Computed values

monoclinic P21/c HfO₂ with 3.12% cation-site Ba doping and 1.56% of O sites vacant for charge compensation, Hf₃₁BaO₆₃ SQS supercell, one configuration, matched to the polar phase's (111) plane at +2% biaxial strain, own lowest-energy orientation
functional: r²SCAN+rVV10
effective coordination number (ECN) of Ba: 6.3
mean Ba bond length: 2.573 Å
effective coordination number (ECN) of Hf: 6.6
mean Hf bond length: 2.122 Å
effective coordination number (ECN) of O: 3.3
mean O bond length: 2.120 Å

fluorinated m-ZrO₂(1̄11), F areal density 18.0 × 10¹⁴ cm⁻², top Zr atom (originally bonded to already come out onto the surface, 6.4 Å from its site, and has 6 F) carrying 3 OCH3 (the surface has 3 F fewer), with surface reconstruction, 1.33 nm² surface cell
functional: r²SCAN+rVV10
remark: includes a rearrangement of the surface; the surface has many rebuilt forms, and lower ones may exist; the surface is metastable, as it has a lower form
Bader charge of the Zr atom: 2.71 e
total Bader charge of the ligands: -1.71 e
Δz of the Zr atom (positive outward): -2.68 Å
shortest bond length between the Zr atom and the surface: 2.05 Å
no. of Zr-surface bonds left: 5

an isolated pair of neutral Br and Sr atoms, lowest electronic state found, relative to the separate atoms
functional: scalar-relativistic LDA
remark: not checked against measurements
interaction energy ΔE_int at 0.3 Å: 8455.0 eV
interaction energy ΔE_int at 0.35 Å: 5712.7 eV
interaction energy ΔE_int at 0.4 Å: 3951.4 eV
interaction energy ΔE_int at 0.45 Å: 2840.7 eV
interaction energy ΔE_int at 0.5 Å: 2117.8 eV
interaction energy ΔE_int at 0.6 Å: 1143.7 eV

β-Si₃N₄, Si-site vacancy, charge -4, atom: N with 2 Si at 1.58 to 1.59 Å, 1.6 Å from the defect
functional: HSE06 ΔSCF on r²SCAN geometries
remark: such values missed their lab check
N 1s core-level shift relative to the same site in the perfect crystal: -4.77 eV
N 1s core-level shift with respect to the site-averaged pristine bulk value: -5.07 eV

gaseous PHEt, name: ethylhydridophosphorus
functional: B2GP-PLYP-D3(BJ)//ωB97X-D3(BJ)
remark: not checked against measurements
IP_vert: 8.71 eV
adiabatic IP (cation undergoes rearrangement): 7.97 eV
vertical EA: 0.76 eV
electron affinity E(optimized neutral) − E(optimized anion): 0.88 eV
vertical detachment energy of the anion: 0.89 eV

amorphous Si₂N₂O slab bearing 1.7 NH₂, 3.4 OH and 3.4 NH per square nanometer of surface, band of the O-H stretch of OH bonded to Si (the lower in wavenumber of 2 such; one mode per cell), 1.2 nm² supercell
functional: GGA-PBEsol
remark: not checked against measurements; one small patch, and a learned potential made the glass
IR band intensity per simulation cell (electric field along the surface normal): 13 km/mol

4H-SiC (P6₃mc, #186), Cr atom occupying a Si lattice site, quasi-cubic Si site, spin moment 2 μB in charge state 0 and 3 μB in charge state -1
functional: HSE
remark: from an extrapolated curve; such barriers missed their lab check, and real ones can be far lower
classical barrier to electron trapping by the defect in charge state 0, from configuration-coordinate curves: 0.10 eV

GaN, Sc atom occupying a Ga lattice site complexed with H in an interstitial position, net magnetization 1 μB (q = 0), 0 μB (q = -1)
functional: HISS + one-dimensional multiphonon theory with HSE06 coupling
remark: one charge is never the lowest (negative U); the pair isn't bound at some charges; such values missed their lab check badly, and real capture can be far faster
direct non-radiative multiphonon capture cross-section for electrons at room temperature, defect initially in charge state 0: 7e-16 cm²

rutile GeO₂ (P4₂/mnm, #136), Ge-site vacancy, charge -1, spin 1/2, about Cs symmetry, nucleus: Ge with 6 O at 1.73 to 2.03 Å, 2.86 Å from the atom with the most spin
functional: DD-PBE0 on HSE06 geometries
remark: the state is in doubt
⁷³Ge NQCC (eQV_zz/h): 49.8 MHz
local spin population from Voronoi analysis: -0.002 electrons

amorphous indium-gallium oxide (2:1 In:Ga), In atom (bonded to 6 O at 2.10 to 2.42 Å), non-defective cell, melt-quench realization 1
functional: r²SCAN
remark: such values missed their lab check, which had only other elements; a learned potential made the glass
¹¹⁵In NQCC (C_Q): 220 MHz
electric field gradient asymmetry parameter: 0.44

gas-phase dissociation B(OEt) → B + OEt
functional: r²SCAN-D4//ωB97X-D3(BJ)
remark: not checked against measurements; a structure keeps a stray imaginary mode
D_0: 6.03 eV

unmodified anatase TiO₂(101), etch step (*F)(*O)TiF3 → the surface without it + TiF4(g) (TiF4 leaving; once the site has reacted with 4 HF), surface unit cell of 1.16 nm²
functional: r²SCAN+rVV10
remark: not checked against measurements; the products lie above the transition state; the saddle covers only part of the step
ETS − E_intermediate: 0.35 eV
effective activation energy Ea,eff (largest uphill climb from any state to a later one, desorption included): 1.84 eV

amorphous InGaZnO₄ with 6.9 OH groups/nm², C atom (bonded to 2 C and N) of intact adsorbed aniline, coverage = 0.86/nm2
functional: HSE06 ΔSCF on r²SCAN+rVV10 geometries
remark: not checked against measurements; one small patch, and a learned potential made the glass; the surface is metastable, as it has a lower form
C 1s BE shift from C bonded to N and 2 C in aniline vapor: -0.23 eV

SiH₃Cl/C54-TiSi₂(001) adsorption system with a bare substrate, non-dissociative adsorption, θ = 0.64 nm⁻²
functional: RPBE
remark: not checked against measurements; the thin slab distorts; the surface is metastable, as it has a lower form; at best metastable, as a reacted form is lower in r2SCAN+rVV10
adsorption energy (negative if bound): -0.47 eV

gaseous SiMe2(NCO), name: (isocyanato)dimethylsilicon
functional: ωB97M-V//ωB97X-D3(BJ)
remark: not checked against measurements
IP_vert: 7.54 eV
AIE: 6.37 eV
vertical EA: 0.84 eV
electron affinity E(optimized neutral) − E(optimized anion): 1.59 eV
vertical detachment energy of the anion: 2.23 eV

lithium–bismuth neutral-atom pair in isolation, for the lowest-energy unrestricted determinant found
functional: scalar-relativistic r²SCAN
⟨S²⟩(R = 0.125 Å): 0.00
⟨S²⟩(R = 0.15 Å): 0.00
⟨S²⟩(R = 0.2 Å): 0.00
⟨S²⟩(R = 0.25 Å): 0.00
⟨S²⟩(R = 0.3 Å): 0.00
⟨S²⟩(R = 0.35 Å): 0.00

SiCl_ads + H_ads → HCl_ads + Si_ads on silicon-terminated IrSi(011) (lattice constants b < a < c)
functional: rev-vdW-DF2
breaking Si-Cl bond distance at the TS: 2.74 Å
Cl–H distance in the transition state, forming bond: 1.53 Å
magnitude of the imaginary frequency at the transition state in the rigid-slab approximation: 503 cm-1
transition-state net Bader charge of the adsorbate: 0.38 e
ZPE(TS) − ZPE(reactant state): -0.10 eV

GaAs (F-43m) with Sn on 3.12% of the Ga sites (6.9×10²⁰ cm⁻³), periodic array of neutral dopants, at the undoped r2SCAN lattice, no spin-orbit coupling
functional: TASK on r²SCAN geometries
remark: the same calculation in HSE06 missed its lab check
theoretical dopant-induced band-gap change ΔEg between host-derived band edges: -0.082 eV

gaseous PI3, name: phosphorus triiodide
functional: r²SCAN-D4//ωB97X-D3(BJ)
remark: not checked against measurements
AIE: 8.44 eV
vertical EA: 1.23 eV
electron affinity E(optimized neutral) − E(optimized anion): 2.22 eV
vertical detachment energy of the anion: 2.98 eV

Cu (Fm3̄m, #225), brittle cleavage along a (111) sheet of Sc solutes occupying Cu lattice sites, scandium sheet concentration 4.52/nm², equivalent to 1 in every 4 primitive planar cells, neutral supercell, split at an interlayer distance of 2.06 Å and then relaxed, Sc on the exposed face
functional: r²SCAN
work function Φ (of the face with Sc): 3.14 eV

dissociation of adsorbed CH₃CH(C)NCHC into adsorbed CH₃C(C)NCHC and H on Ni(111)
functional: harmonic transition-state theory on optB88-vdW//rev-vdW-DF2
remark: the same calculation in rev-vdW-DF2 missed its lab check on barriers
log10(k1/s⁻¹), forward step, T = 200 °C: 8.2
log10(k1/s⁻¹), forward step, T = 300 °C: 9.1
log10(k1/s⁻¹), forward step, T = 400 °C: 9.7
log10(k_rev/s⁻¹) at 300 °C, per site at unit coverages: 3.3

aqueous cleavage of the Ge-Si bond of Ge(OSiH3)2(SiH3)-SiH3 (a cluster model of SiGe under its native oxide) by F⁻, with 3 extra explicit water molecules and 1 M etchant, via an associative route
functional: ωB97M-V/C-PCM//B3LYP-D4
remark: this method missed its lab check; B3LYP-D4 and ωB97M-V disagree, so the saddle may be misplaced; ωB97M-V's barriers for Ge and SiGe are far above those from measured etch rates
Gibbs free energy of activation ΔG‡ at 25 °C for the greatest climb from the reactants or any previously reached minimum: 127.8 kJ mol⁻¹
log10(k_Eyring/s⁻¹) per bond at 25 °C with 1 mol/L etchant: -9.6

a regular O atom near the interface of amorphous Al2O3 on amorphous In3GaZn2O8, 5.2 Å into the amorphous Al2O3 from interface 1, total charge +1, reaction: O-H → H on another O, sought towards the channel's middle
functional: HSE
remark: one path at one site in one model; not checked against measurements
forward activation energy: 0.49 eV
reverse reaction barrier: 0.70 eV
reaction energy, ΔE: -0.21 eV

Co (P6₃/mmc, #194), brittle cleavage along a (0001) sheet of Y solutes occupying Co lattice sites, 1 Y per 4 primitive in-plane unit cells (planar density 4.78 × 10¹⁴ cm⁻²), electrically neutral cell, fracture plane between layers initially 1.98 Å apart
functional: r²SCAN+rVV10 on rescaled PBEsol geometries
remark: the same calculation in PBEsol missed its lab check
change in relaxed work of separation per Y atom (bulk-to-surface segregation energy, negative if embrittling): -3.32 eV
relative shift of the relaxed separation work from the pure-crystal value: -49.6 %

Ni substituting for Si at the metastable form of the coincidence interface of Si-terminated NiSi2(111) with N-terminated TiN(111), single antisite per 0.88 nm², domain-matched 7:12 in surface cells, rotated 10.9°, residual strain of -2.8% and -2.8% in the TiN
functional: r²SCAN
remark: not checked against measurements; an idealized interface, with no sites tried inside the TiN; the clean interface may be only metastable
E_seg,min (from a substitutional site in bulk NiSi₂, negative if bound): 0.61 eV

RuH₂* + H* → RuH* + H₂* on Al-terminated RuAl(100)
functional: harmonic transition-state theory on rev-vdW-DF2
remark: this method missed its lab check on barriers; a stray imaginary mode, so a lower structure may lie near; a lower minimum lies just before the saddle; no saddle was found on the path
log₁₀(k1/s⁻¹), forward step, per site with θ = 1 for each adsorbed reactant, T = 200 °C: 4.6
log₁₀(k1/s⁻¹), forward step, per site with θ = 1 for each adsorbed reactant, T = 300 °C: 6.9
log₁₀(k1/s⁻¹), forward step, per site with θ = 1 for each adsorbed reactant, T = 400 °C: 8.5

H/Si(111) at 1 ML coverage (one H atop each surface Si), band of the antisymmetric Hf-N stretch of N bonded to two C and Hf (mixed with the rock of CH3 bonded to C; skeletal bend at N bonded to two C and Hf; one mode per cell) at the reacting site after the step Si-H* + Hf(NEtMe)4 → Si-Hf(NEtMe)3* + HNEtMe, 1.2 nm² supercell
functional: GGA-PBEsol
remark: the product may have lower forms
mean bond distance of the stretching bonds: 2.007 Å

an adlayer of atomic I on Al/Ni-terminated NiAl(110), 0.94 nm² cell
functional: rev-vdW-DF2
Φ at 1.1 adsorbates per nm²: 4.69 eV
average Bader charge per adsorbate at a coverage of 1.1 nm⁻²: -0.39 e
Φ at 2.1 adsorbates per nm²: 4.53 eV
average Bader charge per adsorbate at a coverage of 2.1 nm⁻²: -0.40 e
Φ at 3.2 adsorbates per nm²: 4.39 eV
average Bader charge per adsorbate at a coverage of 3.2 nm⁻²: -0.40 e

fcc Al(111) with 0.25 ML of Al adatoms on random lattice sites, arithmetic mean, n = 2 samples, simulation cell 111 Å² in area
functional: LAK + Boltzmann transport
remark: the same calculation in r2SCAN missed its lab check
diffuse scattering fraction 1 - p (0 for specular scattering): 0.775
resistivity size-effect coefficient per surface, Δρ × t, thick-film limit: 7.49 μΩ cm nm

amorphous SiO2 with 4.1 OH per nm², reaction BuPO3H2 → O2P(OH)Bu* + H* (by O-H scission, opening one of the surface's Si-O bonds; BuPO3H2 = butylphosphonic acid), 1.45 nm² cell, gas at 10 Pa
functional: transition-state theory on rev-vdW-DF2//r²SCAN+rVV10
remark: this method missed its lab check on sticking probabilities; an unconfirmed saddle; one patch of a glass that a learned potential made; the product can fall back, so it assumes a further step that takes 1 s; the slab has a lower form; with estimated vibrations
base-10 logarithm of the per-site net rate in s⁻¹ at 150 °C, assuming no competing reactions: -4.9
base-10 logarithm of the per-site net rate in s⁻¹ at 250 °C, assuming no competing reactions: -6.5
base-10 logarithm of the per-site net rate in s⁻¹ at 350 °C, assuming no competing reactions: -8.2
base-10 logarithm of the per-site net rate in s⁻¹ at 450 °C, assuming no competing reactions: -9.4

clean W(110) surface, reaction Hf(MeCp)2Me2 → HfC13H15* + H* + H* + CH3* (in which further bonds part too; Hf(MeCp)2Me2 = dimethylbis(methylcyclopentadienyl)hafnium), 1.13 nm² surface unit cell
functional: r²SCAN+rVV10
remark: crowded by its periodic images; other bonds change too
C–H separation at the saddle point for the bond that breaks: 1.50 Å
lower bound for the imaginary normal-mode frequency of the first-order saddle point: 1002 cm-1
zero-point energy difference between the transition state and the separated reactants: -0.38 eV

Ta vacancy on Al/Ta-terminated D022 Al3Ta(112), non-reconstructed surface
functional: GGA-PBEsol
remark: not checked against measurements
effective formation energy with chemical potentials set by the stoichiometric bulk crystal at 300 °C: 0.15 eV